DFT results

1. Cs2ThPbSeS3 (Pm): HSE06 lowest q = 0 optical phonon frequency ν_opt (minus sign if imaginary) 32.53 1/cm
2. Zn2HfO4 (Pbam): PET-MAD-S 1.6 (machine-learned potential) GH 63.32 GPa, Hill Young's modulus EH 169.2 GPa, polycrystalline Poisson's ratio ν (Hill average) 0.336, longitudinal wave velocity of the polycrystalline aggregate 5.809 km/s, transverse wave speed cT in a polycrystalline solid 2.887 km/s, elastic-constant Debye temperature TD 425.4 K